First-principles data

With PBE, we obtain for NbNiB in Pnma a formation energy of -0.59 eV/atom. Calculations on vanadium phosphorus triselenide in C2/m with r²SCAN+rVV10 yield a formation energy of -0.60 eV/atom. With r²SCAN+rVV10, we obtain for AgZn2InS4 in Pc a formation energy of -0.75 eV/atom. With r2SCAN, we obtain for dolomite-type BaSn(BO3)2 a formation energy of -2.61 eV/atom.